Calculated properties

According to scalar-relativistic PBE0, an isolated neutral B–S atom pair (lowest-lying state found, measured from the free-atom dissociation limit) (remark: not checked against measurements) has an interaction energy (0.3 Å apart) of 880.8 eV, an interaction energy (0.35 Å apart) of 614.3 eV, an interaction energy (0.4 Å apart) of 437.8 eV, an interaction energy (0.45 Å apart) of 319.1 eV, an interaction energy (0.5 Å apart) of 238.1 eV and an interaction energy (0.6 Å apart) of 142.0 eV.
According to r²SCAN, single hydrogen atom at an oxygen vacancy site in amorphous In-Ga-Zn oxide, cation ratio In:Ga:Zn = 1:3:2 (defect charge -1, H bridging Zn and Ga at 1.62 and 1.84 Å respectively, H to nearest O 2.48 Å) (remark: a learned potential made the glass; this method's wavenumbers just missed their lab check) has a highest harmonic wavenumber of H of 1656 cm-1 and a Bader charge of H of -0.48 e.
According to r²SCAN+rVV10, a surface Ru atom (bonded to 9 Ru, and to N of the adsorbate; 0.2 Å above the adsorbate-free surface's top heavy atom) beside the adsorbed product of the step SiH3(NiPr2) → SiH3* + NiPr2* on pristine Ru(0001) (coverage 0.99 × 10¹⁴ cm⁻²) (remark: the product may have lower forms) has a shortest bond length Ru-Ru of 2.66 Å, a longest bond length Ru-Ru of 2.76 Å and a bond length Ru-N (to the adsorbate) of 1.98 Å.
According to RPBE//r²SCAN+rVV10, hydridodimethylaluminium adsorbed on bare Cu(111) surface (slab cell with a surface area of 0.88 nm²) (remark: not checked against measurements) has a molecular adsorption energy (negative if bound) of -0.57 eV.
At the r²SCAN+rVV10 level, Mg at the coincidence interface of Cu(111) with two sheets of graphene (one solute atom per 0.66 nm², matched at 12:13 surface cells, rotated by 16.1°, graphene strained by -1.5% and -1.5%) (remark: not checked against measurements; an idealized interface, with no sites tried inside the graphene) shows a free-surface segregation energy from a substitutional site in bulk Cu (negative if bound) (solute on the graphene fracture surface) of 1.57 eV.
According to r²SCAN, an O atom (bonded to 3 In and 1 Ga at 1.78 to 2.43 Å) in underdense amorphous InGaZnO₄ of density 5.53 g/cm³ (pristine structure from quench run 3) (remark: such values missed their lab check; a learned potential made the glass) has a quadrupole coupling C_Q of ¹⁷O of -3.46 MHz and a field-gradient asymmetry η of 0.04.
At the r²SCAN+rVV10 level, N₂H₄ on clean Pt(111) (intact molecule, surface coverage 0.94 nm^-2) shows a shortest bond from adsorbate N to surface Pt of 2.08 Å, a largest change in N-H bond length on adsorption of 0.011 Å and a largest change in N-N bond length on adsorption of -0.001 Å.
According to PBEsol ΔSCF on r²SCAN+rVV10 geometries, a surface Al atom (bonded to 3 O, and to N of the adsorbate; 0.3 Å above the adsorbate-free surface's top heavy atom) beside intact adsorbed pyridine on bare α-Al2O3(0001) (coverage 0.73 per nm²) (remark: its calibration, in a metal, may not carry over) has a core-level Al 2p3/2 binding energy (from the vacuum level of the adsorbate-free surface, calibrated to one measured line) of 78.08 eV.